DFT results

Q: What does rev-vdW-DF2 give for the (110) surface of PdAgZn2 [Fm-3m] (6.5 Å film) (remark: doubtful: it includes the strain energy of another functional's geometry)?
A: The γ_surf is 1.15 J/m2.

Q: What does DFT-PBEsol give for the (11-20) surface of TlCrVI6 [P312] (10.6 Å film)?
A: The γ_surf is 0.22 J/m2.

Task: estimate the HSE12s result for the (110) surface of Zr3NbCu2 [P4/mmm] (9.3 Å film) (remark: doubtful: it includes the strain energy of another functional's geometry).
Answer: γ_surf 1.73 J/m2

Q: What does hybrid DFT (HSE06) give for the (001) surface of TiNiSi-type YPdAl (7.7 Å film) (remark: doubtful: it includes the strain energy of another functional's geometry)?
A: The γ_surf is 1.52 J/m2.

Q: What does MACE-MPA-0 (machine-learned potential) give for the (100) surface of Cd2SnO4 [C2/m] (10.0 Å film)?
A: The γ_surf is 0.55 J/m2.

Task: estimate the N12-SX result for the (110) surface of MgCuP [F-43m] (8.2 Å film) (remark: doubtful: it includes the strain energy of another functional's geometry).
Answer: γ_surf 0.79 J/m2

Task: estimate the vdW-DF-C09 result for the (110) surface of CaYPt2 [P4/mmm] (9.8 Å film) (remark: doubtful: it includes the strain energy of another functional's geometry).
Answer: γ_surf 1.34 J/m2

Task: estimate the vdW-DF2 result for the (110) surface of ScNbO4 (scandium niobate) [C2/c] (9.0 Å film) (remark: doubtful: it includes the strain energy of another functional's geometry).
Answer: γ_surf 0.97 J/m2